Calculated properties

amorphous InGaZnO4 of low density (5.53 g/cm³), In atom (bonded to 4 O and 1 H; to 5 O without the defect; 2.00 Å from the defect) at an O vacancy holding two H (charge +2; as one H on metal and a hydroxyl; the missing O was bonded to 4 In; nearest metals In at 2.3 Å, In at 2.3 Å, In at 2.3 Å, In at 2.6 Å and Ga at 3.6 Å) / LAK on r2SCAN geometries (remark: such values missed their lab check, which had only other elements; a learned potential made the glass) / quadrupole coupling C_Q of ¹¹⁵In: -209 MHz